DFT results

HSE06 run on 4H-silicon carbide, vanadium on the Si site, 4H polytype, charge -1, spin 1, on the quasi-cubic site of Si, about C3v symmetry, nucleus: Si with 4 C at 1.85 to 1.91 Å, 3.14 Å from the atom with the most spin, mean of 3 alike (remark: the isotropic part lacks core polarization) finished: smallest-magnitude principal value of the ²⁹Si hyperfine tensor = -13.2 MHz, ²⁹Si A-tensor principal component of second-largest magnitude = -13.4 MHz, largest-magnitude principal component of A(²⁹Si) = -15.8 MHz
HSE06 run on β-silicon nitride, pair made of Ti on the Si site and P on the Si site, charge -2, spin 1/2, about C1 symmetry, nucleus: Si with 4 N at 1.67 to 1.75 Å, 3.1 Å from the atom with the most spin (remark: the isotropic part lacks core polarization) finished: smallest-magnitude principal value of the ²⁹Si hyperfine tensor = -16.3 MHz, ²⁹Si A-tensor principal component of second-largest magnitude = -16.7 MHz, largest-magnitude principal component of A(²⁹Si) = -20.0 MHz
HSE06 run on zinc-blende SiGe, pair made of an O interstitial defect and P on the Ge site, an ordered alloy, charge 0, spin 1/2, about Cs symmetry, nucleus: Si with 4 Ge at 2.40 to 2.41 Å, 5.94 Å from the atom with the most spin, mean of 2 alike (remark: this charge is never the stable one; probably depends on the cell's size; sensitive to the k-mesh; the isotropic part lacks core polarization) finished: smallest-magnitude principal value of the ²⁹Si hyperfine tensor = -19.5 MHz, ²⁹Si A-tensor principal component of second-largest magnitude = -20.6 MHz, largest-magnitude principal component of A(²⁹Si) = -22.8 MHz
HSE06 run on zircon-type hafnium silicate, pair made of a H interstitial defect and Y on the Hf site, charge -1, spin 1/2, about C1 symmetry, nucleus: Si with 4 O at 1.62 to 1.65 Å, 1.87 Å from the atom with the most spin (remark: this charge is never the stable one; the isotropic part lacks core polarization) finished: smallest-magnitude principal value of the ²⁹Si hyperfine tensor = 24.6 MHz, ²⁹Si A-tensor principal component of second-largest magnitude = 29.5 MHz, largest-magnitude principal component of A(²⁹Si) = 30.0 MHz
HSE06 run on silicon-I, pair made of S on a lattice site and S on a lattice site, charge +1, spin 1/2, about D3d symmetry, nucleus: Si with 1 S at 2.30 Å and 3 Si at 2.33 to 2.36 Å, with the most spin, mean of 6 alike (remark: probably depends on the cell's size; sensitive to the k-mesh; the isotropic part lacks core polarization) finished: smallest-magnitude principal value of the ²⁹Si hyperfine tensor = -10.5 MHz, ²⁹Si A-tensor principal component of second-largest magnitude = -10.7 MHz, largest-magnitude principal component of A(²⁹Si) = -24.9 MHz
HSE06 run on alpha-quartz SiO2 (space group P3221), N on O's site next to S on O's site, charge 0, spin 1/2, about C1 symmetry, nucleus: Si with 2 O at 1.61 to 1.62 Å, 1 N at 1.68 Å and 1 S at 2.09 Å, 1.68 Å from the atom with the most spin (remark: the isotropic part lacks core polarization) finished: smallest-magnitude principal value of the ²⁹Si hyperfine tensor = 34.2 MHz, ²⁹Si A-tensor principal component of second-largest magnitude = 36.4 MHz, largest-magnitude principal component of A(²⁹Si) = 37.7 MHz
HSE06 run on zircon (ZrSiO4), pair made of N on the O site and N on the O site, charge -1, spin 1/2, about C1 symmetry, nucleus: Si with 3 O at 1.62 to 1.63 Å and 1 N at 1.71 Å, 1.71 Å from the atom with the most spin (remark: this charge is never the stable one; the isotropic part lacks core polarization) finished: smallest-magnitude principal value of the ²⁹Si hyperfine tensor = 29.5 MHz, ²⁹Si A-tensor principal component of second-largest magnitude = 31.0 MHz, largest-magnitude principal component of A(²⁹Si) = 33.5 MHz